Simulation summary

* C (Fd-3m), Nb on C's site, charge -1, 2 unpaired electrons: PBEsol (remark: from a small supercell, whose images affect the defect strongly) separation between the niobium atom and each of its 4 nearest carbon atoms 1.89 Å, spring constant along the Nb–C axis for each of the 4 nearest C atoms 29.9 eV/Å²
* 4H-SiC, niobium replacing carbon, 4H crystal, defect of charge +2 and spin 2S = 1, Nb sitting off the k-type C lattice site: r2SCAN interatomic distance between Nb and the closest of the carbon atoms neighboring it or its unrelaxed position 2.30 Å, Nb–C bond-stretching force constant (closest C atom among the neighbours of Nb and of its original site) 8.6 eV/Å², interatomic distance from Nb to each of its 2 nearest Si among the neighbours of Nb and of its original site 2.34 Å, spring constant for stretching between niobium and each of the 2 closest silicon atoms adjacent to it or to its initial position 15.3 eV/Å², distance r(Nb–Si) to the 3rd nearest of the Si atoms adjacent to Nb or to its site before relaxation 2.35 Å, k_stretch(Nb–Si) for the 3rd closest Si to Nb among those adjacent to it or to its initial site 11.6 eV/Å²